First-principles data

| Compound | Space group | System | Method | Remark | Result |
|---|---|---|---|---|---|
| amorphous Ga-Zn oxide (Ga:Zn = 1:1) | - | O atom (bonded to 2 Ga and 1 Zn; 3.87 Å from the defect) at interstitial H (charge +1; as a hydroxyl; nearest metals Zn at 2.5 Å, Ga at 2.5 Å, Zn at 2.5 Å, Zn at 2.6 Å and Ga at 2.8 Å) | r²SCAN | not checked against measurements; a learned potential made the glass; includes a lasting rearrangement of the glass; without the cell's charged background, about 0.2 eV higher per unit of positive charge; with the core hole its sign may differ | initial-state O 1s core-level binding energy shift relative to the O average in the defect-free film 0.27 eV; ΔE$_B$(O 1s, initial state) with respect to the same site in the defect-free cell 0.12 eV |
| Se substituted for the threefold N of a dangling bond backed by two Al and one Ga, near the interface of SiO$_2$ with the polar faces of Al$_{0.25}$Ga$_{0.75}$N | - | at a depth of 1.0 Å in Al$_{0.25}$Ga$_{0.75}$N, measured from interface 2 between its N face (000$\bar{1}$) and SiO$_2$ | HISS | one site in one model; a metastable level in HSE06; includes a wider rearrangement of the stack; its depth differs with its charge; the same calculation in HSE06 missed its lab check | energy of the +2/+1 transition level relative to the valence-band edge of Al$_{0.25}$Ga$_{0.75}$N 0.83 eV |
| rutile (titania) | - | substitutional Mn impurity at the Ti site, charge +1, spin 2, about C1 symmetry, nucleus: Ti with 6 O at 1.81 to 2.19 Å, 3.82 Å from the atom with the most spin, mean of 2 alike | DD-PBE0 on HSE06 geometries | a lower, rearranged state exists | N↑ − N↓ in the atom's Voronoi cell -0.014 electrons |
| wurtzite aluminum nitride | P6$_3$mc | complex formed by a substitutional Li impurity at the Al site and a substitutional Ti impurity at the Al site, charge +1, spin 1, about C1 symmetry, nucleus: Li with 4 N at 1.91 to 2.28 Å, part of the defect, 2.16 Å from the atom with the most spin | DD-PBE0 on HSE06 geometries | the ground state is unsure | contact hyperfine coupling to the lithium-7 nucleus -3.23 MHz; axial component b of the ⁷Li hyperfine tensor (A∥ = A$_{iso}$ + 2b) -1.66 MHz; ⁷Li quadrupolar coupling constant C$_Q$ 0.36 MHz; N↑ − N↓ in the atom's Voronoi cell 0.073 electrons |
| bare, unpassivated amorphous Al$_2$O$_3$ | - | C atom (bonded to 2 H, C and Zn, and to Al of the surface) of intact adsorbed ZnEt2, surface coverage 0.90 nm⁻² | r2SCAN on r2SCAN+rVV10 geometries | one small patch, and a learned potential made the glass; at best metastable, as a reacted form is lower; a bond of the surface opens | Bader effective charge of carbon in the ground state -0.65 e; Q$_{Bader}$ of C (final state, incl. core-hole charge) -1.32 e; adsorbate's uptake of Bader electrons in response to core ionisation (overstates the charge transfer) 0.17 |
| sinoite (disilicon dinitride oxide) | - | $\mathrm{Pd_{i}}$ migration, path: the lowest for long-range travel along one line, charge +1 | GGA-PBEsol | a rival form or path lies close; not checked against measurements | migration volume (positive if pressure raises the barrier) 6.2 Å³ |
| Ni4 cluster adsorbed on clean TiC(100) | - | not reacted with the substrate | r2SCAN+rVV10 | this method missed its lab check | energy difference between heaped or upright and flat-lying structures (former minus latter) 1.17 eV |
| T-phase (P4mm) PbTiO$_3$ (001) layer between two grounded Au (001) contacts | - | 17 cation planes thick, PbO-terminated, fcc Au electrodes strained to the film, abrupt single-domain model | PBEsol on r2SCAN+rVV10 geometries | the same calculation in HSE06 missed its lab check; the electrode is strained by up to 5.7% | n-type SBH (polarization away from the interface) 1.31 eV; φ$_{Bn}$ at the interface where P points from the film into the electrode 0.31 eV; hole injection barrier at the electrode from which the polarization points away 0.32 eV; hole SBH at the interface on the head side of the polarization vector 1.32 eV |
| one adsorbed zinc atom at a step with a triangular microfacet (B type) on the (0001) surface of ruthenium | - | - | r2SCAN+rVV10 | the program warned about an electronic state; the slab's magnetism may be an artefact | energy change on moving from the terrace to the foot of the step -0.546 eV |
| MoCl$_5$* → MoCl$_4$* + Cl* on Mo(321) precovered with 7.2 Cl/nm² | - | simulation cell of 1.11 nm² in the surface plane | harmonic transition-state theory on optB88-vdW//rev-vdW-DF2 | the same calculation in rev-vdW-DF2 missed its lab check on clean surfaces' barriers; the barrier may be too high, as the path starts above the reactants' lowest state; the layer rearranges into a higher form than its reference, and a lower one may exist; any barrier to entering the layer is left out; no saddle was found on the path | log10 of the reactive sticking probability at 300 °C, assuming no blocking by the layer 0.0 |
| titanium monosilicide (TiSi) | Pnma | $\mathrm{Br_{i}}$ migration, kick-out configuration with Br in place of Si at the energy minimum, transport along the fastest axis [010], HBr/H$_2$ atmosphere with 1 bar of each gas, hypothetical dilute solution with no compound forming | RPBE + harmonic transition-state theory on rescaled r2SCAN geometries and vibrations | not checked against measurements; the lowest interstitial has a host atom off its site, which may take a high barrier to reach; in the undisturbed crystal it would dissolve less, bind to vacancies more strongly and perhaps move faster; the small cell strains the interstitial, raising its energy; the small cell strains the saddle, raising its energy; one saddle of the network is mostly a move of host atoms, with an assumed prefactor; reaching this path from the most stable site may cost more | log10 permeability in atoms/(m·s) at 100 °C -96.4; log10 permeability in atoms/(m·s) at 400 °C -46.1; log10 permeability in atoms/(m·s) at 800 °C -22.7 |
| pristine (10$\bar{1}$0)-oriented slab of wurtzite-phase ZnO | - | surface O atom (bonded to 2 Zn, and to Mo of the adsorbate; 0.1 Å above the adsorbate-free surface's top heavy atom; one of 2 alike) beside reacted MoO2Cl2 (split into ClMoO2 (on O and Zn) and Cl (on Zn)), surface coverage 0.75 nm⁻² | HSE06 ΔSCF on r2SCAN+rVV10 geometries | its lab check passed, but had no case like this; other products may be lower | E$_B$(O 1s) (adsorbate-free surface E$_{vac}$ = 0, calibrated to one experimental line) 535.37 eV; XPS chemical shift of O 1s from the substrate component 0.00 eV |
| Cl/Au(111) with 20.6 Cl atoms nm⁻² adsorbed on the originally clean surface | - | lateral cell area of 0.87 nm² | r2SCAN+rVV10 | a lower structure may exist; a rebuilt layer, which a real surface needn't reach | number of severed backbonds in the slab cell 32 |
| interstitial H near the interface of pseudomorphic Ge on Si(001) | - | 0.0 Å into the Si from interface 1, bonded to 1 Ge + 1 Si at charge +1, bonded to 1 Si at charge -1 | HSE | one site in one model; one charge is only metastable; this method missed its lab check; includes rebonding | mass-weighted displacement ΔQ between charge states +1 and -1 6.6 amu^½ Å |
| amorphous 1:1:2 indium-gallium-zinc oxide | - | O atom (bonded to 1 Ga and 2 Zn; 3.93 Å from the defect) at interstitial H (charge +1; as a hydroxyl; nearest metals Ga at 2.4 Å, Zn at 2.5 Å, Ga at 2.7 Å, Zn at 2.8 Å and In at 2.9 Å) | r²SCAN | not checked against measurements; a learned potential made the glass; without the cell's charged background, about 0.2 eV higher per unit of positive charge; with the core hole its sign may differ | initial-state O 1s core-level binding energy shift relative to the O average in the defect-free film -0.18 eV; ΔE$_B$(O 1s, initial state) with respect to the same site in the defect-free cell 0.05 eV |
| clean GaAs(110) surface | - | surface As atom (bonded to 3 Ga, and to Sn of the adsorbate; 0.4 Å below the adsorbate-free surface's top heavy atom) beside intact adsorbed Sn(NMe2)4, surface coverage 0.74 nm⁻² | PBEsol ΔSCF on r2SCAN+rVV10 geometries | its lab check passed, but had no case like this; partly dissociated, with a bond stretched by over 18% | XPS chemical shift of As 3d5/2 from the substrate component -0.06 eV |
| germanium vacancy (V_Ge) near the interface of SiO$_2$ with (110)-oriented Si$_{0.75}$Ge$_{0.25}$ biaxially strained to match silicon | - | distance into Si$_{0.75}$Ge$_{0.25}$ from interface 1: 4.8 Å, first coordination shell of 1 Ge and 3 Si | HSE | one site in one model; the defect moves or rebonds away from this site; its rebonding leaves an atom further out short of a bond | net spin moment of the cell at charge -4 0.00 μ_B; min. Si-Ge distance across vacancy (charge state -4) 2.39 Å |
| substitutional Al on the Se site in freestanding InSe monolayer | - | - | HSE | such values missed their lab check | transition level ε(0/-1) measured from the VBM 1.55 eV; transition level ε(0/-1) measured down from the CBM 0.72 eV; ε(0/-1) vs. vacuum -4.88 eV |
| regular Hf–O bond near the HfO$_2$/GaN(0001) interface | - | 1.4 Å into the amorphous HfO2 from interface 1, the Ga face, (0001), of GaN against HfO2, total charge 0, reaction: among the atoms of Hf-O + H2, a step that breaks H-H and forms O-H, Hf-H and Hf-H | HISS | one path at one site in one model; a more direct path may be much lower; not checked against measurements | saddle-point energy relative to the neutral site and H$_2$ at infinite separation 2.26 eV |
| non-polar orthorhombic HfO$_2$ (space group Pbcn) co-doped with 12.5 cat.% Al and 6.25 cat.% W | - | 0 GPa, Hf$_{26}$Al$_4$W$_2$O$_{64}$ quasirandom supercell, single configuration | HSE06 on r2SCAN+rVV10 geometries | not checked against measurements | ΔE relative to the polar Pca2_1 phase -72.7 meV per formula unit |
| pristine GaSb(110) | - | etch step *GaCl + HCl(g) → *GaCl-Cl + H (on 1 Sb) (HCl splitting its H-Cl bond; once the site has reacted with 1 HCl), periodic slab with a lateral area of 1.58 nm² | HSE06-D3(BJ)//r2SCAN+rVV10 | not checked against measurements; other bonds change too; the product isn't quite the equation's | ΔE (separated reactants → product) -0.92 eV |
| amorphous In-Ga-Zn oxide (In:Ga:Zn = 1:3:2) | - | O atom (bonded to 2 In and 2 Ga; 2.93 Å from the defect) at interstitial H (charge +1; as a hydroxyl; nearest metals Ga at 2.5 Å, Ga at 2.5 Å, Ga at 3.3 Å, Zn at 3.4 Å and Ga at 3.5 Å) | r²SCAN | not checked against measurements; a learned potential made the glass; without the cell's charged background, about 0.2 eV higher per unit of positive charge; with the core hole its sign may differ | initial-state O 1s core-level binding energy shift relative to the O average in the defect-free film 0.60 eV; ΔE$_B$(O 1s, initial state) with respect to the same site in the defect-free cell 0.20 eV |
| adsorbate-free Rh(111) | - | band of the bend of CH bonded to two C and Rh (mixed with the C-C stretch of CH bonded to two C and Rh; the 4th highest in wavenumber of 6 such; 2 modes per cell) at the reacting site before the step C5H5* + H* → CpH (earlier: CpH dissociates at a bond to H), lateral cell size 1.0 nm² | r2SCAN+rVV10 | not checked against measurements | I$_{IR}$ per cell (E ⊥ surface) 0.1 km/mol |
| adsorbed Ti monomer on compressively strained Ag(111) (1.5%, biaxial) | - | - | transition-state theory on r2SCAN+rVV10 | not checked against measurements; only a scale, as the barrier is under 3 kT | adatom hop rate per path along the easy diffusion direction at 25 °C 7.3e+11 s⁻¹; adatom hop rate per path along the easy diffusion direction at 100 °C 8.6e+11 s⁻¹; adatom hop rate per path along the easy diffusion direction at 250 °C 1e+12 s⁻¹; adatom hop rate per path along the easy diffusion direction at 400 °C 1.2e+12 s⁻¹ |